Simulation summary

According to PBEsol, hexagonal TiZnO3 (+2.4% biaxial strain in the (0001) plane) has a calculated smallest direct gap of 3.073 eV. Measurements on unstrained TiZnO3 (R-3) find a band gap of 3.06 eV.